Computed values

Q: What does r2SCAN+rVV10 on rev-vdW-DF2 geometries give for an ordered monolayer of the phosphonic acid C11H26NO3P (R-PO(OH)2 → RPO3H* + ½ H2, R = 11-aminoundecyl) on clean aluminum (111) surface (surface density 4.15 molecules per nm², 2 in each cell) (remark: this kind of calculation missed its lab check; such changes were mostly too negative; a thicker slab binds a little more weakly)?
A: The ΔWF upon coating is -2.25 eV.

Task: estimate the BEEF-vdW on rev-vdW-DF2 geometries result for an ordered monolayer of the amine C6H7N (R-NH2 → RNH2*, R = phenyl) on clean rutile TiO2 (110) surface (surface density 3.49 molecules per nm², 2 in each cell) (remark: this kind of calculation missed its lab check; sensitive to the slab's thickness; such changes were mostly too negative).
Answer: change in work function after coating, taken as the vacuum-level step with band bending neglected -1.81 eV

Q: What does BEEF-vdW on rev-vdW-DF2 geometries give for an ordered monolayer of the alkene C6H12 (C-H* + R-CH=CH2 → C-CH2CH2R*, R = butyl) on diamond(111), with one H on each top C atom (4.56 molecules per nm², 1 per cell) (remark: this kind of calculation missed its lab check; such changes were mostly too negative)?
A: The change in work function after coating, taken as the vacuum-level step with band bending neglected is -0.41 eV.

Q: What does BEEF-vdW on rev-vdW-DF2 geometries give for an ordered monolayer of the phosphonic acid C2H7O3P (R-PO(OH)2 → RPO3H* + H*, R = ethyl, H* on a surface anion) on uncoated wurtzite-phase ZnO (10-10) (surface density 2.39 molecules per nm², 2 in each cell) (remark: this kind of calculation missed its lab check; such changes were mostly too negative; protons moved, so the layer isn't quite the equation's product)?
A: The change in work function after coating, taken as the vacuum-level step with band bending neglected is -0.06 eV.

Q: What does BEEF-vdW on rev-vdW-DF2 geometries give for an ordered monolayer of the alkyne C8H6 (R-C≡CH → RCC* + ½ H2, R = phenyl) on clean nickel (111) surface (surface density 3.85 molecules per nm², 2 in each cell) (remark: this kind of calculation missed its lab check; such changes were mostly too negative)?
A: The ΔWF upon coating is -1.16 eV.

Q: What does optB88-vdW on rev-vdW-DF2 geometries give for an ordered monolayer of the thiol C12H23F3S (R-SH → RS* + ½ H2, R = 12,12,12-trifluorododecyl) on clean NiAl(110) (surface density 2.89 molecules per nm², 1 in each cell) (remark: this kind of calculation missed its lab check; such changes were mostly too negative; noisy by about 0.05 eV)?
A: The ΔWF upon coating is -0.19 eV.

Q: What does r2SCAN+rVV10 on rev-vdW-DF2 geometries give for an ordered monolayer of the carboxylic acid C12H22O2 (R-COOH → RCOO* + ½ H2, R = undec-10-enyl) on clean gold (111) surface (surface density 5.49 molecules per nm², 2 in each cell) (remark: this kind of calculation missed its lab check; such changes were mostly too negative; without the herringbone reconstruction)?
A: The ΔWF upon coating is -0.49 eV.

Q: What does BEEF-vdW on rev-vdW-DF2 geometries give for an ordered monolayer of the sulfonic acid C6H6O3S (R-SO3H → RSO3* + ½ H2, R = phenyl) on clean TiN(100) (surface density 4.48 molecules per nm², 2 in each cell) (remark: this kind of calculation missed its lab check; such changes were mostly too negative)?
A: The ΔWF upon coating is 0.49 eV.

Q: What does rev-vdW-DF2 give for an ordered monolayer of the carboxylic acid C9H18O2 (R-COOH → RCOO* + H*, R = octyl, H* on a surface anion) on clean rutile GeO2 (110) surface (surface density 2.8 molecules per nm², 1 in each cell) (remark: this kind of calculation missed its lab check; sensitive to the slab's thickness; such changes were mostly too negative)?
A: The change in work function after coating, taken as the vacuum-level step with band bending neglected is -2.60 eV.

Task: estimate the optB88-vdW on rev-vdW-DF2 geometries result for an ordered monolayer of the phosphonic acid C12H27O3P (R-PO(OH)2 → RPO3H* + ½ H2, R = dodecyl) on bare CoSi2(111), ending in a Si-Co-Si trilayer (surface density 3.28 molecules per nm², 2 in each cell) (remark: this kind of calculation missed its lab check; such changes were mostly too negative; noisy by about 0.05 eV).
Answer: ΔWF upon coating -1.12 eV